{"formula": "Sn₄AgPt₂", "sg": "#166", "case": "Sb at the Sn position (Sb_Sn) (4-fold site), 1 out of 16", "xc": "r2SCAN", "substitutional energy [eV]": 0.31}
{"formula": "Al₂BaS₂Se₂", "sg": "#66", "case": "P at the S position (P_S), 1 out of 8", "xc": "SevenNet-0 (machine-learned potential)", "substitutional energy [eV]": 2.05}
{"formula": "SnHgLa₄Ag₂", "sg": "#47", "case": "Sb at the Sn position (Sb_Sn), 1 out of 4", "xc": "SevenNet-l3i5 (machine-learned potential)", "substitutional energy [eV]": -0.56}
{"formula": "chalcopyrite CdGeP₂", "case": "Fe at the Ge position (Fe_Ge), 1 out of 8", "xc": "HSE06", "remark": "doubtful: it includes the strain energy of another functional's geometry", "substitutional energy [eV]": 2.17}
{"formula": "YAP (AlYO₃)", "case": "B at the Al position (B_Al), 1 out of 8", "xc": "HSE06", "substitutional energy [eV]": 3.57}
{"formula": "D024 Pd₃Ti", "case": "Au at the Ti position (Au_Ti) (site 2 of 2), 1 out of 12", "xc": "HSE06", "remark": "doubtful: it includes the strain energy of another functional's geometry", "substitutional energy [eV]": 1.57}
{"formula": "SrNbNO2", "sg": "Ima2", "case": "Ge substituting for N, 1 in 6", "xc": "PBEsol", "substitutional energy [eV]": 5.17}
{"formula": "NaCaVO4", "sg": "Cmcm", "case": "Ti substituting for V, 1 in 4", "xc": "LDA", "remark": "doubtful: it includes the strain energy of another functional's geometry", "substitutional energy [eV]": 1.50}
{"formula": "Al₂GaIn₄P₇", "sg": "#44", "case": "S at the P position (S_P) (site 3 of 7), 1 out of 14", "xc": "HSE06", "remark": "doubtful: it includes the strain energy of another functional's geometry", "substitutional energy [eV]": 0.64}
{"formula": "FePt2Ni", "sg": "P4/mmm", "case": "Sn substituting for Ni, 1 in 8", "xc": "r2SCAN", "substitutional energy [eV]": 0.22}
{"formula": "BaLiPO₄", "sg": "#9", "case": "As at the P position (As_P), 1 out of 6", "xc": "HSE06", "remark": "doubtful: two programs disagree under PBEsol", "substitutional energy [eV]": 4.30}
{"formula": "ScAs₃S₆", "sg": "#11", "case": "Si at the As position (Si_As) (site 3 of 3), 1 out of 12", "xc": "MACE-MPA-0 (machine-learned potential)", "remark": "doubtful: it includes the strain energy of another functional's geometry", "substitutional energy [eV]": -0.32}